Calculations on wurtzite BeS (P6₃mc, No. 186) with MPB, on r2SCAN+rVV10 with the gap of HSE06 yield a shortest anomalous-dispersion wavelength λ_min of a waveguide of 544 nm. Calculations on high quartz (SiO₂) with MPB, on r2SCAN with the gap of HSE06 yield a shortest anomalous-dispersion wavelength λ_min of a waveguide of 880 nm.